Computed values

low-cristobalite SiO2(101) (single-silanol coverage: 4.9 nm⁻²), gain peak (mostly the C-C stretch of CH bonded to two C) in the infrared difference spectrum (after less before, reacting groups only, field normal to the surface, 20 cm-1 line width) of the step O-H* + SiPh(OMe)3 → O-SiPh(OMe)2* + MeOH, in-plane cell area of 1.6 nm²; r2SCAN+rVV10 (remark: such values missed their lab check in r2SCAN+rVV10; the product may have lower forms); harmonic vibrational wavenumber ν̃ 1629 1/cm
gaseous LaF2⁻, singlet, anion of: lanthanum difluoride; ωB97X-D3(BJ) (remark: the ion may have a lower form); harmonic wave number ν̃ of vibration 1 of 3 in order of increasing energy 108 1/cm; harmonic wave number ν̃ of vibration 2 of 3 in order of increasing energy 472 1/cm; harmonic wave number ν̃ of vibration 3 of 3 in order of increasing energy 487 1/cm
GaN(10-10), with one NH2 on each top Ga and one H on each top N, band of the antisymmetric N-H stretch of weakly hydrogen-bonded NH2 bonded to Ga (6 modes per cell), 1.0 nm² cell; DFT-PBEsol; intensity-weighted harmonic frequency ΣI_iω_i/ΣI_i 3434 1/cm
hydroxylated monoclinic HfO2(-111), with 2.3 terminal OH and 2.3 bridging OH per nm², band of the skeletal bend at Hf bonded to seven O (mixed with the symmetric Hf-O stretch of OH bonded to two Hf; skeletal bend at Hf bonded to two Cl and four O; 2 modes per cell) at the reacting site after the step O-HfCl3* + H2O → O-HfCl2(OH)* + HCl (earlier: HfCl4 binds at O-H and loses Cl as HCl), 1.3 nm² cell; r2SCAN+rVV10 (remark: such values missed their lab check in r2SCAN+rVV10; the product may have lower forms; less sure, as it couples to atoms that were held); intensity-weighted harmonic frequency ΣI_iω_i/ΣI_i 512 1/cm; ω_harm (D in place of H) 502 1/cm
AlN(10-10) surface with each top-layer Al capped by one NH2 and each top-layer N by one H, band of the antisymmetric N-H stretch of weakly hydrogen-bonded NH2 bonded to Al (6 modes per cell) at the reacting site before the step N-H* + HfCl4 → N-HfCl3* + HCl, in-plane cell area of 0.9 nm²; rev-vdW-DF2; intensity-weighted harmonic frequency ΣI_iω_i/ΣI_i 3443 1/cm
bare molybdenum (110) substrate, band of the up-and-down vibration of H bonded to three Mo (mixed with the in-plane vibration of H bonded to three Mo; one mode per cell) at the reacting site before the step Cl* + H* → HCl (earlier: HCl dissociates at a bond to H), in-plane cell area of 1.1 nm²; r2SCAN+rVV10 (remark: such values missed their lab check in r2SCAN+rVV10); harmonic vibrational wavenumber ν̃ 1142 1/cm; ω_harm (D in place of H) 808 1/cm
hydroxylated α-Al2O3(0001) (15.3 bridging OH/nm²), band of the umbrella of CH3 bonded to C (2 modes per cell) at the reacting site after the step O-H* + Hf(MeCp)2Me(OMe) → O-Hf(MeCp)2(OMe)* + CH4, in-plane cell area of 1.4 nm²; DFT-PBEsol (remark: such values missed their lab check in r2SCAN+rVV10; the product may have lower forms); intensity-weighted harmonic frequency ΣI_iω_i/ΣI_i 1331 1/cm
H-terminated Si(100)-(2×1) (one H per dimer atom), band of the bend of CH bonded to two C and Ru (mixed with the C-C stretch of CH bonded to two C and Ru; skeletal bend at CH bonded to two C and Ru; the highest in wavenumber of 6 such; 2 modes per cell) at the reacting site after the step Si-H* + RuCp2 → Si-Ru(C5H5)* + CpH, in-plane cell area of 1.2 nm²; rev-vdW-DF2 (remark: the product may have lower forms); intensity-weighted harmonic frequency ΣI_iω_i/ΣI_i 1392 1/cm
bare copper (111) substrate, band of the rock of CH3 bonded to C (mixed with the C-C stretch of CH3 bonded to C; one mode per cell) at the reacting site after the step EtSH → SEt* + H* (EtSH dissociates at a bond to H), in-plane cell area of 0.9 nm²; DFT-PBEsol (remark: such values missed their lab check in r2SCAN+rVV10; the product may have lower forms); harmonic vibrational wavenumber ν̃ 941 1/cm
otherwise clean Ge(001)-2×1, band of the Ge-H stretch of GeH bonded to three Ge (one mode per cell) at the reacting site before the step I* + H* → HI(g) (at facing atoms of two dimer rows (Ge-I and Ge-H)), 2.6 nm² cell; rev-vdW-DF2; harmonic vibrational wavenumber ν̃ 1982 1/cm
sinoite (Si2N2O), pair made of antisite nitrogen on the oxygen sublattice and an oxygen vacancy defect, charge -1, Cs symmetry, local vibrational mode: the 2nd highest of 2, in a phonon gap; HSE06 at r2SCAN's lattice (remark: its lab check passed, but had no case like this; the structure may be metastable in r2SCAN; may lie within the host's longitudinal optical band); ω_harm 798 1/cm
β-Si3N4(0001) (NH2: 6.0 nm⁻², NH: 6.0 nm⁻²), band of the antisymmetric C-H stretch of CH3 bonded to O (mixed with the symmetric C-H stretch of CH3 bonded to C; 2 modes per cell) at the reacting site after the step N-H* + Hf(MeCp)2Me(OMe) → N-Hf(MeCp)2(OMe)* + CH4, in-plane cell area of 1.5 nm²; rev-vdW-DF2 (remark: such values missed their lab check in r2SCAN+rVV10; the product may have lower forms); intensity-weighted harmonic frequency ΣI_iω_i/ΣI_i 2939 1/cm
InGaZnO4 (P2/m), Si on Ga's site next to Zn on Ga's site, Ga and Zn ordered in rows, charge 0, C1 symmetry, local vibrational mode: the 4th highest of 4; DFT-r2SCAN (remark: its lab check passed, but had no case like this); ω_harm 792 1/cm; wavenumber ν̃ in the harmonic approximation (Si-30 replacing Si-28 on the defect's Si site) 785 1/cm
gaseous BOF2⁻, singlet, anion of: difluorooxoboron; ωB97X-D3(BJ); harmonic wave number ν̃ of vibration 1 of 6 in order of increasing energy 476 1/cm; harmonic wave number ν̃ of vibration 2 of 6 in order of increasing energy 492 1/cm; harmonic wave number ν̃ of vibration 3 of 6 in order of increasing energy 701 1/cm; harmonic wave number ν̃ of vibration 4 of 6 in order of increasing energy 808 1/cm; harmonic wave number ν̃ of vibration 5 of 6 in order of increasing energy 1047 1/cm; harmonic wave number ν̃ of vibration 6 of 6 in order of increasing energy 1643 1/cm
gaseous CoClBr2, name: dibromochlorocobalt; ωB97X-D3(BJ); harmonic wave number ν̃ of vibration 1 of 6 in order of increasing energy 74 1/cm; harmonic wave number ν̃ of vibration 2 of 6 in order of increasing energy 91 1/cm; harmonic wave number ν̃ of vibration 3 of 6 in order of increasing energy 94 1/cm; harmonic wave number ν̃ of vibration 4 of 6 in order of increasing energy 264 1/cm; harmonic wave number ν̃ of vibration 5 of 6 in order of increasing energy 367 1/cm; harmonic wave number ν̃ of vibration 6 of 6 in order of increasing energy 458 1/cm
4H-SiC (P6_3mc), pair made of antisite carbon on the silicon sublattice and antisite carbon on the silicon sublattice, 4H polytype, charge +2, C1 symmetry, local vibrational mode: the highest of 4 found about its light atoms, mainly a stretch of C-C; RPBE at r2SCAN's lattice (remark: the structure may be metastable in r2SCAN; the structure changed as it relaxed; further local modes may be missing); ω_harm 1043 1/cm